{"formula": "Cs16 Li7 Na1 O32 Ta8", "sg": "No. 1", "xc": "r²SCANh", "calculated energy gap [eV]": 5.78}
{"formula": "Bi1 Sb2 Sc3", "sg": "No. 63", "xc": "r2SCAN", "shear modulus [GPa]": 41, "Young's modulus [GPa]": 103}
{"formula": "As2 Ba1 Ge1 Sn1", "sg": "No. 105", "xc": "HSE06", "atomic volume [Å^3/atom]": 29.3}
{"formula": "B2 Be1 Mg6", "sg": "No. 157", "xc": "PBEsol", "atomic volume [Å^3/atom]": 17.0}
{"formula": "Al1 C2 N4 Na1", "sg": "No. 12", "xc": "B3LYP", "static dielectric constant κ": 8.1}
{"formula": "Ba2 O4 Ta1", "sg": "No. 62", "xc": "r2SCAN", "calculated energy gap [eV]": 0.00}
{"formula": "Sr2TiTaO6", "sg": "Fm-3m", "xc": "r2SCAN", "atomic volume [Å^3/atom]": 12.6}
{"formula": "Eu1 F8 Hf1 Li2", "sg": "No. 82", "xc": "r2SCAN", "ΔHf [eV per atom]": -3.83}
{"formula": "Cu2S", "sg": "P43212", "case": "temperature: 300", "xc": "Boltzmann equation in PET-MAD, on a structure that the potential relaxed and DFT didn't", "average lattice thermal conductivity at 300 K from the Boltzmann transport equation with a machine-learned potential [W/(m·K)]": 1.11, "κL along the highest-κL direction (BTE, MLIP, 300 K) [W/(m·K)]": 1.21, "min. principal κL (300 K, BTE, MLIP) [W/(m·K)]": 0.89, "ratio of κL along the most conductive direction to that along the least conductive at 300 K (Boltzmann transport, ML interatomic potential)": 1.36, "MLIP-BTE average κ_lat at 300 K with no isotope scattering [W/(m·K)]": 1.11, "mean relative phonon linewidth at 300 K (BTE, machine-learning potential) [%]": 6.16, "lab value": "Cu2S (phase not stated): thermal conductivity 0.00418 W/(cm K) (293.2 K, electrical conductivity 370 S/cm)"}
{"formula": "Hf1 O6 Pt2", "sg": "No. 12", "xc": "HSE06", "atomic volume [Å^3/atom]": 13.8}
{"formula": "Cd1 Cu2 Se2 Si1 Te2", "sg": "No. 42", "xc": "r2SCAN", "calculated Kane energy at the minimum direct band gap [eV]": 1.08}
{"formula": "TaNbPo4Te2", "sg": "Amm2", "xc": "r²SCAN+rVV10", "total magnetic moment per atom [μ_B/atom]": 0.00}
{"formula": "Cu4 Ge4 Li5 Mg2", "sg": "No. 216", "xc": "r²SCAN+rVV10", "width of the transparency window above the lowest plasmon [eV]": 0.00, "width of the spectral range with hyperbolic behavior [eV]": 0.00, "C*ab": 41, "CIELAB L*": 47, "red–green coordinate a*": 27, "b* component in CIE L*a*b* color space": -31}
{"formula": "Au1 Bi1 Li2 O4", "sg": "No. 140", "xc": "HSE06, of the electrons alone, at long wavelengths", "Δn": 0.155, "optical index n": 2.583}
{"formula": "ZnBeTe2", "sg": "Pna21", "case": "(110) surface", "xc": "r2SCAN", "surface energy σ [J/m^2]": 0.33}
{"formula": "La2ScAlO6", "sg": "P21/c", "case": "temperature: 300", "xc": "r2SCAN", "largest eigenvalue of κ_lat (r2SCAN, phonon BTE, T = 300 K) [W/(m·K)]": 5.19, "lattice contribution to the thermal conductivity at 300 K (directional average, single isotope per element, r2SCAN + BTE) [W/(m·K)]": 4.74, "relative weight of four-phonon processes in the scattering of heat-conducting phonons at 300 K (r2SCAN Boltzmann transport) [%]": 7.0, "phonon mean free path at which the normalized cumulative κL reaches 0.5 (BTE with r2SCAN, T = 300 K) [nm]": 34.7, "lattice thermal conductivity κa at 300 K from r2SCAN BTE calculations [W/(m·K)]": 5.19, "κph(300 K) parallel to b from the Peierls–Boltzmann equation at the r²SCAN level [W/(m·K)]": 4.90}
{"formula": "Al1 As4 Ga1 Si1 Zn1", "sg": "No. 82", "xc": "r²SCANh", "atomic volume [Å^3/atom]": 22.0}
{"formula": "Ba3Sc2O6", "sg": "I4/mmm", "case": "(001) surface", "xc": "r2SCAN", "ionization energy [eV]": 4.01}
{"formula": "Y3Co2B2N3", "sg": "I4/mmm", "xc": "linear response in r²SCAN", "EPC constant λ": 0.11}
{"formula": "Mo1 Se1 Te1", "sg": "No. 160", "xc": "r²SCAN+rVV10", "shear modulus [GPa]": 32, "Young's modulus [GPa]": 77}
{"formula": "Cu1 Gd1 La1 O4", "sg": "No. 57", "xc": "r²SCAN+U", "ΔHf [eV per atom]": -2.94}
{"formula": "hexagonal tantalum disilicide", "case": "(11-22) slab", "xc": "r2SCAN", "workfunction [eV]": 4.56, "lab value": "TaSi2 (P6222): work function 4.71 eV (298 K)"}
{"formula": "As1 Cd1 Sb1 Zn1", "sg": "No. 14", "xc": "r2SCAN", "shear modulus [GPa]": 29, "Young's modulus [GPa]": 74}
{"formula": "Bi1 La1 O2 Te1", "sg": "No. 63", "xc": "r2SCAN", "ρ_calc [g/cm³]": 7.89, "atomization energy per atom [eV per atom]": 4.96}
{"formula": "Cs2LiBi", "sg": "P63/mmc", "case": "temperature: 300", "xc": "Boltzmann equation in r²SCAN+rVV10", "average κL at 300 K (BTE, r2SCAN) [W/(m·K)]": 0.50, "lattice thermal conductivity along the least conductive direction at 300 K (BTE, r2SCAN) [W/(m·K)]": 0.40, "κph anisotropy ratio (max/min, 300 K, r2SCAN-BTE)": 1.72, "average phonon broadening relative to mode frequency at 300 K from the BTE with the r2SCAN functional [%]": 7.33, "wave-like tunneling fraction of the lattice thermal conductivity at 300 K from the Boltzmann transport equation with r2SCAN [%]": 13.35}
{"formula": "Bi2Ti3O9", "sg": "P3c1", "xc": "r²SCANh", "calculated direct gap Eg^dir [eV]": 3.68, "calculated SOC-corrected band gap [eV]": 3.58, "ρ_calc [g/cm³]": 6.65, "ΔE vs. competing phases [meV atom⁻¹]": 78}
{"formula": "SbPo2Te2", "sg": "R-3m", "xc": "r2SCAN", "r.m.s. velocity on the Fermi surface [10⁵ m/s]": 11.27, "plasma frequency along the a axis [eV]": 7.76, "ωp (E ∥ b) [eV]": 7.76, "Drude plasma frequency for E ∥ c [eV]": 6.02}
{"formula": "Ag3 P1 Se4", "sg": "No. 5", "case": "temperature: 600, doping: 21", "xc": "a constant relaxation time in r²SCAN with spin-orbit coupling", "Seebeck coefficient at 600 K and an electron concentration of 10²¹ cm⁻³ in the constant relaxation time approximation [uV/K]": -83, "CRTA Seebeck coefficient α at a p-type doping level of 10²¹ cm⁻³ and 600 K [uV/K]": 164}
{"formula": "Au3Ge2Si3P6", "sg": "I-43m", "xc": "r2SCAN", "shear modulus [GPa]": 47}
{"formula": "As5 Si7", "sg": "No. 10", "xc": "r2SCAN", "total magnetic moment per atom [μ_B/atom]": 0.00}
{"formula": "Ge1 Hg1 S4 Zn1", "sg": "No. 82", "case": "(100) slab", "xc": "r²SCAN+rVV10", "surface energy σ [J/m^2]": 0.74}
{"formula": "Cu2 O11 Ta4", "sg": "No. 15", "case": "(10-1) slab", "xc": "r²SCAN+U", "surface energy σ [J/m^2]": 1.24}